| crystal | symmetry | case | theory | result |
|---|---|---|---|---|
| rhombohedral In$_2$PbCl$_6$ | R3, No. 146 | lattice fixed to that of In$_2$PbBr$_6$ | DFT (PBEsol) | calculated bandgap 2.62 eV |
| rhombohedral MgCdS$_2$ | R3m, No. 160 | (0001) biaxial strain, ε = -0.75% | mBEEF | V/N 23.9 A^3/atom |
| tetragonal NiAuCu$_2$Sn$_8$ | I4/mmm, No. 139 | - | SevenNet-l3i5 (machine-learned potential) | V/N 23.4 A^3/atom |
| NbRh5 | Cmmm | +1.2% biaxial strain in the (001) plane | DFT (PBEsol) | frequency of the lowest Γ-point optical mode (negative values denote imaginary frequencies) 140.4 cm^-1 |